First-principles data

hexagonal osmium (Os) [P63/mmc, hexagonal], La diffusing by the vacancy mechanism, Os-site substitutional–vacancy pair, vacancy also on the Os site / optB86b-vdW on r2SCAN geometries (remark: not checked against measurements) / Em in the (001) plane 3.88 eV / upper bound on the migration barrier for three-dimensional diffusion 3.99 eV
monoclinic ZrO2 [P21/c], Cl on O's site next to Nb on Zr's site, charge -1, spin 1/2, on the O site with 3 Zr at a mean 2.09 Å, about C1 symmetry, nucleus: O with 3 Zr at 2.09 to 2.26 Å and 1 Nb at 2.18 Å, 2.18 Å from the atom with the most spin / r2SCAN on HSE06 geometries (remark: in a test radical the isotropic part was over 25% off the all-electron value) / ¹⁷O isotropic hyperfine coupling constant -3.97 MHz / anisotropic ¹⁷O hyperfine coupling constant b (A∥ = a + 2b) -3.39 MHz
4H-SiC [P63mc], C on Si's site next to P on Si's site, 4H polytype, charge 0, spin 1/2, on the quasi-cubic site of Si and the quasi-cubic site of Si, about C1 symmetry, nucleus: C with 1 C at 1.56 Å and 3 Si at 1.89 to 1.95 Å, 1.56 Å from the atom with the most spin / PBEsol on HSE06 geometries (remark: this charge is never the stable one) / ¹³C isotropic hyperfine parameter a_iso -15.1 MHz / axial component b of the carbon-13 hyperfine tensor (A∥ = a + 2b) 1.26 MHz / N↑ − N↓ in the atom's Voronoi cell 0.018 electrons
the transition state of the gas-phase oxidative addition Cu(acac) + N2H4 → Cu(acac)(NH2)2, singlet path; acac: acetylacetonate / ωB97X-D3(BJ) (remark: spin-contaminated) / imaginary-mode wavenumber (magnitude) 747 cm⁻¹ / overall charge on the first reactant's atoms by Hirshfeld (stockholder) partitioning 0.01 e / magnitude of the fragment spin population of reactant 1 0.31
a shorted capacitor of monoclinic (P21/c) HfO2 (001) between O-ended RuO2(100) electrodes, 8 cation planes thick, clamped to the polar phase's lattice, twofold axis a along the polar phase's long axis, rutile RuO2 strained to fit the film, single domain / PBEsol on r2SCAN+rVV10 geometries (remark: not checked against measurements; an electrode reconstructed; an interface reacted) / electric field across the film thickness (magnitude) 0.0 MV/cm
amorphous Ga-Zn-O with Ga:Zn = 2:1, O atom (neighbours Ga at 1.80 Å (which has 4 O), Zn at 1.92 Å (4 O), Zn at 1.93 Å (5 O)), undefected host, quenched structure no. 2, broadening width 1 eV, energies corrected to reproduce the experimental peak in ZnO / r2SCAN with half a core hole (remark: not checked against measurements; a learned potential made the glass) / X-ray absorption cross-section σ at O K-edge peak 1 of 2 1.20 Mb / maximum cross-section σ_max of O K-edge absorption peak 2 of 2 0.41 Mb
(101) surface of α-cristobalite SiO2 with a single-silanol density of 4.9 nm⁻², Al atom (in CH4Al; bonded to H and C, and to 2 O of the surface) of the adsorbed product of the step O-AlMe(OiPr)* → O-AlHMe* + Me2C=O (earlier: AlMe2(OiPr) monomer binds at O-H and loses Me as CH4), at a coverage of 0.61/nm² / HSE06 ΔSCF on r2SCAN+rVV10 geometries (remark: its lab check passed, but had no case like this; its calibration, in a metal, may not carry over; the product may have lower forms) / Al 2p3/2 binding energy (referenced to the vacuum level of the adsorbate-free surface, calibrated to one measured line) 79.30 eV
amorphous In-Ga oxide (In:Ga = 1:1), O atom (bonded to 4 In; to 3 In without the defect; 3.20 Å from the defect) at an O vacancy (charge +2; the missing O was bonded to 2 In and 1 Ga; nearest metals In at 1.9 Å, In at 2.3 Å, Ga at 2.6 Å, Ga at 3.1 Å and In at 3.2 Å) / LAK on r2SCAN geometries (remark: such values missed their lab check; a learned potential made the glass) / nuclear quadrupole coupling constant C_Q of ¹⁷O 2.83 MHz
one additional F atom incorporated in an amorphous Ti35Al15N50 matrix, average over structural realizations, tunnelling omitted / RPBE + harmonic transition-state theory on rescaled r2SCAN geometries and vibrations (remark: not checked against measurements; the glass itself settled at a saddle, which makes this unsure; a cell of the glass isn't fully settled; the settled glass's own saddles weren't calculated, which makes the barrier unsure; a most stable site has a host atom moved to another place, and a lower one may have been missed; for H in metallic glasses such barriers are mostly above the measured ones; a learned potential made the glass; may be off by several orders of magnitude) / log10 diffusivity (m²/s, 25 °C) -53.6 / log10 diffusivity (m²/s, 100 °C) -44.1 / log10 diffusivity (m²/s, 400 °C) -27.4
amorphous InGaZnO_x (In/Ga/Zn molar ratio 1/4/1), O atom (bonded to 1 In, 2 Ga and 1 Zn; 2.96 Å from the defect) at an O vacancy holding one H (charge -1; as H on metal; the missing O was bonded to 3 Ga; nearest metals Ga at 1.7 Å, Ga at 1.7 Å, Ga at 1.7 Å, Ga at 3.5 Å and Ga at 3.7 Å) / LAK on r2SCAN geometries (remark: such values missed their lab check; a learned potential made the glass; metals trap two of the electrons, and in HSE06 such forms are almost never as stable as charge +1) / nuclear quadrupole coupling constant C_Q of ¹⁷O 2.19 MHz
cobalt disilicide (CoSi2), open [11-2] step on the (111) surface, cubic fluorite, unreconstructed, terrace termination: full Si-Co-Si layer, step height: one layer, vicinal plane: (597), terrace width: 13.2 Å, edge: lowest in PBEsol energy at midpoint μ, least coordinated edge atom: Si (CN 5), Si excess over bulk and terraces: 1 per period / GGA-PBEsol / decrease in step formation energy per step period upon structural relaxation 152 meV / broken-bond count per step-edge repeat length (terrace contribution subtracted, neighbour cut-off 2.76 Å) 4 / period along the step edge 6.51 Å / step height 3.07 Å
gas-phase ion-pair formation e⁻ + PtCpMe3 → PtMe3⁺ + Cp⁻ + e⁻ / ωB97M-V//ωB97X-D3(BJ) (remark: not checked against measurements) / thermochemical threshold at 0 K 8.05 eV
O vacancy with added NH near the interface of SiO2 on Si(001) (model 2), in the amorphous SiO2, 0.2 Å away from interface 1 / HSE (remark: one site in one model; the passivant doesn't stay bonded at the defect) / net spin magnetic moment in charge state -1 1 μB / largest local magnetic moment by Hirshfeld analysis, on Si, charge state -1 0.51 μB
bare InP(111)A-(2×2), reaction GaCl(g) → GaCl* (adsorption of a growth species), 1.80 nm² surface cell / r2SCAN+rVV10 (remark: not checked against measurements) / adsorption energy E_ads (negative if bound) -1.50 eV
zincblende boron monoarsenide, In on the B site (InB), uncharged / HSE06 (partly with r2SCAN force constants) + T-matrix (remark: not checked against measurements; from a small supercell, whose images affect the defect strongly) / lowest resonance frequency of phonon scattering from scattering phase shifts, sharp and broad resonances alike 2.9 THz
SiH3N(CH3)2* → N(CH3)2* + SiH3* on CO-precovered (8.6 nm⁻²) Ni/Si-terminated NiSi(111), surface cell area 1.16 nm² / r2SCAN+rVV10//rev-vdW-DF2 (remark: the same calculation in rev-vdW-DF2 missed its lab check on clean surfaces' barriers; the surface itself rearranges; the layer rearranges into a higher form than its reference, and a lower one may exist; only an estimate, as no saddle converged) / activation energy from the adsorbed reactant 2.41 eV / transition-state energy relative to the gas-phase reactant 1.93 eV
zincblende zinc monosulfide, Co on the Zn site (CoZn), total spin moment of 3 μB in the 0 charge state and 2 μB in the -1 charge state / HSE / acceptor level (0/−1) above Ev 3.02 eV / acceptor level (0/−1) below Ec 0.35 eV
HfSiO4-on-silicon system with (001) substrate orientation, Si atom (bonded to 3 O at 1.60 to 1.65 Å and 1 Si at 2.39 Å; 1.3 Å from the defect's centre; 6.2 Å into the amorphous HfSiO4 from the interface) at an O vacancy (charge 0; 5.7 Å into the amorphous HfSiO4 from the interface) in a stack / PBEsol ΔSCF on HSE06 geometries (remark: atoms' shifts narrowly missed their lab check; one small model of the interface; the frozen core made Si's shifts 12% too large in test molecules) / change in the same atom's Si 2p binding energy on introducing the defect -0.50 eV / initial-state component of the Si 2p CLS vs. the same atom in the defect-free cell -0.09 eV / final-state contribution to the Si 2p core-level shift relative to the same atom without the defect -0.41 eV
CoCp(CO)2 adsorbed on aminated monoclinic HfO2(001), with 3.8 bridging NH2 and 3.8 bridging OH per nm², non-dissociative adsorption, θ = 0.95 nm⁻² / r2SCAN+rVV10 (remark: the surface is metastable, as it has a lower form; at best metastable, as a reacted form is lower in r2SCAN+rVV10) / deformation energy of the surface 0.05 eV / deformation energy of the adsorbate 0.01 eV / adsorbate-surface interaction energy relative to the deformed fragments -0.80 eV / nonlocal correlation contribution to the adsorption energy (dispersion) -0.46 eV
Al-P bond breaking by HF(aq) in AlP modeled as an Al(OH)2(H2O)-PH2 cluster, 3 additional explicit H₂O, etchant at 1 mol L⁻¹, alternative pathway (direct, no adduct) rather than the lowest found / ωB97M-V/SMD//B3LYP-D4 (remark: this method missed its lab check; the metal has fewer neighbors than in many solids, so may react far more easily than its film; the metal may hold too few waters; ωB97M-V's barriers on metals are below measured ones) / ΔG‡ at 25 °C (maximum rise in G from the reactants or any prior minimum) 45.1 kJ mol⁻¹
Ga2O3 with an amorphous structure, Ga atom (bonded to 4 O; 2.76 Å from the defect) at an O vacancy with one H 2.1 Å away (charge -1; as H on metal; the missing O was bonded to 3 Ga; the metals nearest to the vacant site are Ga at 1.4 Å, Ga at 1.6 Å, Ga at 2.2 Å, Ga at 3.2 Å and Ga at 3.6 Å) / r²SCAN (remark: such values missed their lab check; a learned potential made the glass; metals trap two of the electrons; the sign means little, as η is near 1) / ⁷¹Ga QCC (C_Q) 19.1 MHz / quadrupolar asymmetry 0.92
α-aluminum(III) oxide [R-3c, rhombohedral], Zr on the Al site complexed with Hf on the Al site (ZrAl–HfAl), lowest-energy configuration for each charge state / HSE (remark: the supercell may bias an open shell's anisotropy; not checked against measurements) / lowest diagonal component of the elastic dipole tensor in its principal axes, for charge state +1 and a Fermi level at the valence band edge (positive if it swells the crystal) 32.5 eV / intermediate principal double-force moment of the defect (elastic dipole, positive = expansive), charge +1, Fermi level at the top of the valence band 36.2 eV / largest principal elastic dipole component, q = +1, Fermi level referenced to and set at the VBM (positive sign for lattice dilation) 36.2 eV
one additional O atom incorporated in an amorphous Ru80P20 matrix, in one cell, at the highest saddle of the easiest endless path, with nearby atoms Ru 1.95, Ru 2.00, Ru 2.03, Ru 2.06 Å away / r²SCAN (remark: a learned potential made the glass) / q_Bader(O) -1.01 e / estimated partial volume per O atom 10.2 Å^3 / displacement of the most displaced host atom (Ru) 0.45 Å
shorted FeCAP made of (111)-oriented Pca21 Hf0.5Zr0.5O2 and Ru(0001) electrodes, 6 cation planes thick, ordered alloy, hcp Ru strained to fit the film, abrupt single-domain model, polarization counted from cubic fluorite, with Nb in place of the metal of the electrode's first plane at its top interface, at the top electrode / r2SCAN+rVV10 (remark: this method missed its lab check; includes any change in the interface's bonding) / change in electron barrier height on polarisation reversal (pointing away from the electrode minus towards it) -0.24 eV / effective electrode screening length (λ_eff) -0.030 Å
the reaction Al(CH3CH(CH2)CH3)2* + RuF5* → Al(CH3CH(CH2)CH3)2F* + RuF4* on Al-terminated RuAl(100) / harmonic transition-state theory on optB88-vdW//rev-vdW-DF2 (remark: the same calculation in rev-vdW-DF2 missed its lab check on barriers; only an estimate, as no saddle converged) / log10 kb (s⁻¹ per site, unit coverages) at 300 °C -10.9
C_Si–H complex near the SiO2/4H-SiC(11-20) interface, 2.3 Å deep in the 4H-SiC, measured from interface 1 / TASK (remark: one site in one model; the same calculation in HSE06 missed its lab check) / E(0/-1) − EV in terms of the 4H-SiC valence band edge 2.47 eV
orthorhombic dinickel silicide (Ni2Si) [Pnma, orthorhombic], Co impurity, chemical-potential range limited by precipitation of the pure elements or by vacancies forming spontaneously, without other compounds as competing phases / PBEsol on r2SCAN geometries (remark: not checked against measurements) / equilibrium Ea for interstitial diffusion from the ground-state site, Ni-rich 3.78 eV / equilibrium Ea for interstitial diffusion from the ground-state site, Si-rich 4.72 eV
indium- and gadolinium-codoped wurtzite AlN, with 8.33% and 8.33% of cation sites occupied, respectively, 0 GPa, one Al40In4Gd4N48 quasirandom supercell, lowest of the unconstrained ferroelectric switching paths found, 48 formula units / r2SCAN+rVV10 (remark: 4f levels left out) / volume per cation at the transition state 23.08 Å^3 / lattice parameter ratio c/a of the transition-state structure 1.612 / calculated energy band gap (at the transition state) 3.21 eV
near-interfacial V_Si center in a Si4O5N2-on-Si(001) stack, 7.7 Å deep on the Si side of interface 1, 4 Si bonds at the site / HSE (remark: one site in one model; a broken-symmetry spin state; this method missed its lab check) / effective U for charge state -1 0.33 eV
C on O's site near the interface of amorphous SiO2 on amorphous InGaZnO4, 5.4 Å into the amorphous InGaZnO4 from interface 1 / HISS (remark: one site in one model; shallow levels aren't counted; includes a wider rearrangement of the stack; a lower state of another sort isn't counted; its depth differs with its charge) / thermodynamically stable charge state with EF at the valence band maximum of amorphous InGaZnO4 6 e / equilibrium charge state at EF = EC in a-InGaZnO4 2 e
clean Ge(111)-2×2 with adatoms, reaction SiCl4(g) → SiCl3* + Cl* (dissociative adsorption; SiCl3 goes to the Ge rest atom and Cl to the Ge adatom) at an adatom and the nearest rest atom (bare Ge and bare Ge), 1.66 nm² cell / r2SCAN+rVV10 (remark: not checked against measurements) / adsorption energy prior to reaction, negative for binding -0.48 eV / ΔE_rxn from the separated reactants to the product -1.27 eV
0.25 ML O(fcc)/Pt(111)-(2×2), C atom (in C9H15Pt; bonded to H, 2 C and Pt, and to Pt of the surface) of the adsorbed product of the step Pt(MeCp)Me3 → C9H15Pt* + H* (Pt(MeCp)Me3 dissociates at a C-H bond of the ring's methyl), at a coverage of 0.94/nm² / RPBE ΔSCF on r2SCAN+rVV10 geometries (remark: its lab check passed, but had no case like this; the program warned about the relaxation's electronic state; the product may have lower forms) / binding energy of the C 1s photoemission line (zero at the Fermi level, calibrated using one measured line) 284.17 eV